First-principles data

* CaPt2Sn4 (space group Pnma): r2SCAN states at the Fermi level per eV per atom of its element (Ca 3d) 0.22, states at the Fermi level per eV per atom of its element (Pt 5d) 0.31, states at the Fermi level per eV per atom of its element (Sn 5s) 0.16, states at the Fermi level per eV per atom of its element (Sn 5p) 0.31
* Ba12IrAg6 (space group R-3): r2SCAN states at the Fermi level per eV per atom of its element (Ba 5d) 0.75, states at the Fermi level per eV per atom of its element (Ir 5d) 0.073, states at the Fermi level per eV per atom of its element (Ag 4d) 0.016
* Sr2Ca6IrAu (space group Fm-3m): r2SCAN states at the Fermi level per eV per atom of its element (Sr 4d) 1.07, states at the Fermi level per eV per atom of its element (Ca 3d) 0.39, states at the Fermi level per eV per atom of its element (Ir 5d) 0.16, states at the Fermi level per eV per atom of its element (Au 5d) 0.030
* Pd3Au4In (space group Immm): r2SCAN states at the Fermi level per eV per atom of its element (Pd 4d) 0.34, states at the Fermi level per eV per atom of its element (Au 5d) 0.11, states at the Fermi level per eV per atom of its element (In 5s) 0.093, states at the Fermi level per eV per atom of its element (In 5p) 0.39
* Y2Rh9B6 (space group P6/mmm): r2SCAN states at the Fermi level per eV per atom of its element (Y 4d) 0.23, states at the Fermi level per eV per atom of its element (Rh 4d) 0.17, states at the Fermi level per eV per atom of its element (B 2p) 0.098
* Sc2TiB6 (space group P6/mmm): r2SCAN states at the Fermi level per eV per atom of its element (Sc 3d) 0.52, states at the Fermi level per eV per atom of its element (Ti 3d) 0.73, states at the Fermi level per eV per atom of its element (B 2p) 0.097
* Rh5ZnGa6 (space group Immm): r2SCAN states at the Fermi level per eV per atom of its element (Rh 4d) 0.31, states at the Fermi level per eV per atom of its element (Zn 3d) 0.010, states at the Fermi level per eV per atom of its element (Ga 4s) 0.047, states at the Fermi level per eV per atom of its element (Ga 4p) 0.16
* V4CTe5 (space group C2/m): r2SCAN+rVV10 states at the Fermi level per eV per atom of its element (V 3d) 0.66, states at the Fermi level per eV per atom of its element (C 2p) 0.033, states at the Fermi level per eV per atom of its element (Te 5s) 0.005, states at the Fermi level per eV per atom of its element (Te 5p) 0.23